DFT results

Crystal, Symmetry, Functional, Result
Sr₂CaLaPt, No. 123, r²SCAN, closest La–Pt contact distance 2.81 Å; closest Sr–Pt contact distance 3.05 Å; closest Sr–Ca contact distance 4.15 Å
Sr₂InReN₄, No. 2, r²SCAN, electric field gradient Vzz at In -16.3 ×10²¹ V/m²; quadrupole asymmetry parameter for indium 0.44; absolute value of the nuclear quadrupole coupling constant of indium 305 MHz; highest In NQR frequency 50.0 MHz; electric field gradient Vzz at Re 10.9 ×10²¹ V/m²; quadrupole asymmetry parameter for rhenium 0.61
TaCl4, C2/m, r2SCAN+rVV10 shifted to the HSE06 gap, calculated onset–gap separation (E_onset − E_gap) 0.76 eV; direct absorption edge (α = 10 μm⁻¹) 3.79 eV; α_direct at λ = 589 nm 0.00 per μm; ideal solar cell efficiency for a 0.5 μm thick absorber with direct absorption only 6.1 %
Li3Cu2F7, Cmc21, r²SCAN, average volume per atom 10 A^3/atom
ScAg₈Al₄, No. 139, r²SCAN, electronic density of states at the Fermi level N(EF) 0.37 per eV per atom
Rb₂VTeSe₂, No. 12, r2SCAN+rVV10, 5p orbital population per Te atom (occupied states) 4.8; mean energy of the filled tellurium 5p states measured from the valence band edge -1.56 eV; 4p orbital population per Se atom (occupied states) 4.8; mean energy of the filled selenium 4p states measured from the valence band edge -2.49 eV
Fr₂TlCuBr₆, No. 225, r2SCAN+rVV10, absorptive part of the interband relative permittivity at 3 eV 0.85; absorptive part of the interband relative permittivity at 5 eV 2.0
Na₂WF₇, No. 15, r2SCAN+U, absolute value of the spin moment μS at the W site (SOC included) 0.46 Bohr magnetons